Calculated properties

According to r2SCAN ΔSCF, an O atom (neighbours Zn at 1.91 Å (which has 4 O), In at 2.07 Å (4 O), In at 2.20 Å (5 O); 2.87 Å from the defect) at an O vacancy (charge 0; the missing O was bonded to 3 In; nearest metals In at 1.8 Å, In at 1.9 Å, In at 2.3 Å, Ga at 3.2 Å and Zn at 3.6 Å) in InGaZnO4 (amorphous, low density, 4.75 g/cm³) (remark: not checked against measurements; a learned potential made the glass) has a XPS chemical shift ΔEb of the O 1s level relative to its mean in the defect-free film of -0.62 eV. At the r2SCAN ΔSCF on r2SCAN+rVV10 geometries level, an O atom (in a molecule with no bond to the surface; bonded to C and Si; accepting an H bond from O) of intact adsorbed SiMe3(OMe) on (101)-oriented α-cristobalite SiO2 with a single-silanol surface concentration of 4.9 × 10¹⁴ cm⁻² (areal coverage of 0.61 per square nanometer) (remark: not checked against measurements) shows a core-level O 1s binding-energy shift (relative to O bonded to C and Si in gaseous SiMe3(OMe)) of 0.45 eV, an initial-state part of the O 1s shift (relative to O bonded to C and Si in gaseous SiMe3(OMe)) of 1.25 eV and a final-state (screening) part of the O 1s shift (relative to O bonded to C and Si in gaseous SiMe3(OMe)) of -0.80 eV.